Computed values

In$_4$AlP$_2$Sb$_3$ (010) [Cm] (4.4 Å film) was studied in HISS, where its theoretical E$_g$ equals 2.21 eV.
Within DFT-r2SCAN, HfPt$_2$Au (110) [P4/mmm] (9.7 Å film) is found to have a theoretical E$_g$ of 0.00 eV.
Within LAK, Al4P3N [Pm-3m] is found to have a theoretical E$_g$ of 0.00 eV.
Within HSE12, KLi$_2$SbSe$_4$ (100) [I-42m] (10.5 Å film) is found to have a theoretical E$_g$ of 2.82 eV.
The (010) surface of SrCuInSe3 [P21/m] (8.1 Å film) was studied in DFT-r2SCAN, where its theoretical E$_g$ equals 1.62 eV.
The (110) surface of Sr2AgGa [P4/mmm] (10.8 Å film) was studied in DFT-HSE06, where its theoretical E$_g$ equals 0.00 eV.
Within r2SCAN+rVV10, the (101) surface of HfGeO4 [I41/a] (13.2 Å film) is found to have a theoretical E$_g$ of 4.10 eV.
Ni$_4$CuAl$_5$ (110) [P4/mmm] (8.2 Å film) was studied in DFT-HSE06, where its theoretical E$_g$ equals 0.00 eV.
Within HSEsol, SnAg [P6$_3$/mmc] is found to have a theoretical E$_g$ of 0.00 eV.
The (10-11) surface of Zn4Al [R-3m] (9.6 Å film) was studied in DFT-HSE06, where its theoretical E$_g$ equals 0.00 eV.
Within HISS, Ir$_5$Rh$_4$ (100) [I4/mmm] (16.1 Å film) is found to have a theoretical E$_g$ of 0.00 eV.
Within DFT-r2SCAN, the (001) surface of Hf3TiIn [Cmcm] (6.5 Å film) is found to have a theoretical E$_g$ of 0.00 eV.
Ca$_3$Ag$_2$ (100) [P4/mbm] (16.0 Å film) was studied in HSE12s+SOC, where its theoretical E$_g$ equals 0.00 eV.
Within HSE06+D3, ScSbSe$_2$Te [Cm] is found to have a theoretical E$_g$ of 1.11 eV.
Within SG4, Ti$_2$NiAs (010) [P2$_1$/m] (3.6 Å film) is found to have a theoretical E$_g$ of 0.00 eV.
Within DFT-PBEsol, SrCa$_2$MgAu$_4$ (10-10) [R-3m] (4.3 Å film) is found to have a theoretical E$_g$ of 0.00 eV.
Gd$_2$Ge$_2$O$_7$ (110) [C2/m] (5.5 Å film) was studied in DFT-HSE06, where its theoretical E$_g$ equals 4.96 eV.
In3GaAl4SbAs7 [Pm] was studied in DFT-PBEsol, where its theoretical E$_g$ equals 0.00 eV.
Within rev-vdW-DF2, a 2D sheet of Hf$_2$Sn$_3$S$_9$Se [Cm] (2 layers) is found to have a theoretical E$_g$ of 0.83 eV.
KCaAs [P4/nmm] was studied in MS2, where its theoretical E$_g$ equals 1.77 eV.
Within DFT-HSE06, a (10-11)-oriented film of Pt$_2$B (about 10 Å thick) is found to have a theoretical E$_g$ of 0.00 eV.
V$_2$CuGa [P2$_1$/m] was studied in DFT-HSE06, where its theoretical E$_g$ equals 0.00 eV.
BaMnPF [P4/nmm] was studied in mBEEF, where its theoretical E$_g$ equals 0.00 eV.
The (11-20) surface of ScZn2 [P6/mmm] (6.4 Å film) was studied in DFT-HSE06, where its theoretical E$_g$ equals 0.00 eV.